Calculated properties

Y-substituted polar orthorhombic Hf₀.₅Zr₀.₅O₂ with Y on 6.25% of cation sites and 1.56% of the O sites vacant to compensate it, (111) film, ε_xx = ε_yy = +1%, single SQS cell (Hf₁₅Zr₁₅Y₂O₆₃); DFT-r2SCAN (remark: not checked against measurements); mean static dielectric constant at fixed strain: 25.0; static dielectric constant normal to the film at fixed strain: 23.8; tr(ε_∞)/3: 4.79; κ along the long axis a (static, fixed strain): 21.0; static relative permittivity ε_r along the b axis at constant strain: 26.5; static dielectric constant along the polar c axis at fixed strain: 27.4
the reaction Ti(NH)F4* → Ti(NH)F3* + F* on N/Ti-terminated TiN(100); RPBE//rev-vdW-DF2 (remark: this method puts whole depositions too far uphill); reaction energy at infinite separation of the adsorbed species: 0.04 eV
rutile SnO₂, N on the O site, charge 0, spin 1/2, about C2v symmetry, nucleus: Sn with 5 O at 2.03 to 2.07 Å and 1 N at 2.10 Å, 2.1 Å from the atom with the most spin; r²SCAN on HSE06 geometries; integrated spin magnetization in the atom's Voronoi volume: -0.005 electrons
gaseous AsO2H, name: hydridodioxoarsenic; binary-encounter-Bethe (BEB) theory on Hartree-Fock orbitals with an ωB97M-V threshold (remark: not checked against measurements); rate coefficient for ionization by electron impact (Maxwell–Boltzmann distribution, k_BT_e = 2 eV): 4.9e-17 m³/s; rate coefficient for ionization by electron impact (Maxwell–Boltzmann distribution, k_BT_e = 3 eV): 5.8e-16 m³/s; rate coefficient for ionization by electron impact (Maxwell–Boltzmann distribution, k_BT_e = 5 eV): 5.1e-15 m³/s; rate coefficient for ionization by electron impact (Maxwell–Boltzmann distribution, k_BT_e = 10 eV): 3.3e-14 m³/s
amorphous InGaZnO_x (In/Ga/Zn molar ratio 1/1/2), In atom (bonded to 5 O; 2.76 Å from the defect) at interstitial H (charge +1; as a hydroxyl; nearest metals Zn at 2.2 Å, Zn at 2.5 Å, In at 2.6 Å, In at 2.8 Å and In at 2.8 Å); DFT-r2SCAN (remark: such values missed their lab check, which had only other elements; a learned potential made the glass); ¹¹⁵In C_Q: -216 MHz; electric field gradient asymmetry parameter: 0.85
amorphous InGaZnO_x (In/Ga/Zn molar ratio 3/1/2), Zn atom (bonded to 5 O; 3.30 Å from the defect) at interstitial H (charge -1; as H on metal; nearest metals Ga at 1.6 Å, In at 2.2 Å, Zn at 3.2 Å, Zn at 3.3 Å and Zn at 3.3 Å); HSE06 on r²SCAN geometries (remark: such values missed their lab check; a learned potential made the glass; usually not the lowest form at this charge; the sign means little, as η is near 1); ⁶⁷Zn quadrupole coupling constant (C_Q): -10.4 MHz
gas-phase dissociation Hf(SMe)4⁻ → Hf(SMe)3 + SMe⁻; ωB97M-V//ωB97X-D3(BJ) (remark: not checked against measurements); dissociation energy at 0 K: 3.23 eV
wurtzite ZnO in P6₃mc, #186, As on the Zn site, q = +3, defect density 1×10²⁰ cm⁻³, without phonon-carrier scattering, orientational average; r²SCAN + T-matrix and Boltzmann transport (remark: this method missed its lab check on dopants that give free carriers; the defect's scattering is probably a little low); drop in κ_lat at T = 300 K: 46 %; Δ(1/κ) at 300 K: 18 m K/kW
all-amorphous Al₂O₃-on-SiO₂ stack, Si atom (bonded to 3 O at 1.61 to 1.67 Å and 1 Si at 2.31 Å; 1.4 Å from the defect's centre; 0.8 Å into the amorphous SiO2 from the interface) at an O vacancy (charge 0; 1.7 Å into the amorphous SiO2 from the interface) in a stack; PBEsol ΔSCF on HSE06 geometries (remark: atoms' shifts narrowly missed their lab check; one small model of the interface; the frozen core made Si's shifts 12% too large in test molecules); defect-induced shift in the Si 2p binding energy of the same atom: -0.58 eV; initial-state Si 2p binding energy shift relative to the same atom in the defect-free structure: -0.19 eV; final-state component of the Si 2p CLS vs. the same atom in the defect-free cell: -0.39 eV
non-crystalline Al₂O₃ carrying 7.2 OH per nm² of surface, O atom (in a molecule with no bond to the surface; bonded to H and C; donating an H bond to O) of intact adsorbed CF3COOH, adsorption density 0.90 nm⁻²; HSE06 ΔSCF on r²SCAN+rVV10 geometries (remark: its lab check passed, but had no case like this; one small patch, and a learned potential made the glass; the surface is metastable, as it has a lower form; at best metastable, as a reacted form is lower); O 1s BE (vs. E_vac of the adsorbate-free surface, one-point calibration to experiment): 538.51 eV; O 1s BE shift from the substrate signal: 2.52 eV
InGaZnO₄ in P2/m, #10, Zn on the Ga site, ordered cation sublattice, most stable configuration taken separately for each charge state; DD-r²SCAN (remark: not checked against measurements); minimum principal component of the elastic dipole tensor, charge state -1, Fermi level at the valence band maximum (positive for expansion): -0.3 eV; intermediate principal double-force moment of the defect (elastic dipole, positive = expansive), charge -1, Fermi level at the top of the valence band: 3.2 eV; maximum principal elastic dipole, charge -1, E_F − E_VBM = 0 (positive for expansion): 5.8 eV
amorphous In-Ga-Zn oxide (In:Ga:Zn = 3:1:1), O atom (bonded to 3 In; 2.62 Å from the defect) at interstitial H (charge -1; as H on metal; nearest metals In at 1.7 Å, In at 2.1 Å, In at 3.1 Å, In at 3.5 Å and Ga at 4.0 Å); LAK on r²SCAN geometries (remark: such values missed their lab check; a learned potential made the glass; usually not the lowest form at this charge; includes a lasting rearrangement of the glass); C_Q (e²qQ/h) of ¹⁷O: 5.31 MHz
clean C54-TiSi₂(001) slab, F atom (bonded to N; one of 3 alike) of intact adsorbed NF3, adsorption density 0.64 nm⁻²; PBEsol ΔSCF on r²SCAN+rVV10 geometries (remark: not checked against measurements; the thin slab distorts; the surface is metastable, as it has a lower form; at best metastable, as a reacted form is lower); F 1s BE shift (after adding the work function of the surface without adsorbates, reference: F attached to N in NF₃ vapor): -4.25 eV
gaseous Mo(NtBu)(NH2)2, name: diamido(tert-butylimido)molybdenum; r²SCAN-D4//ωB97X-D3(BJ) (remark: a ground state's spin is unsure); electronic energy of the triplet state with respect to the singlet state: -0.14 eV
the Al vacancy on Al-terminated C2/m CuAl(11-1), top atoms shifted to the lowest form found in the cut's own cell, cell with β = 125°; DFT-r2SCAN (remark: not checked against measurements; its lowest form is Al vacancy plus Al on Cu's site plus Cu on Al's site; another, rearranged cut of this plane is lower; this form of the face wouldn't be stable in equilibrium; the path runs obliquely to this direction); Vineyard prefactor for hopping along [1-10]: 370 THz; modulus of the imaginary normal-mode frequency at the saddle-point configuration, jump along [1-10]: 2.0 THz
the gas-phase dissociative electron attachment e⁻ + SiCl2(NCO) → SiCl2⁻ + NCO; CCSD(T)//ωB97X-D3(BJ) (remark: not checked against measurements); 0 K thermochemical threshold energy: 1.97 eV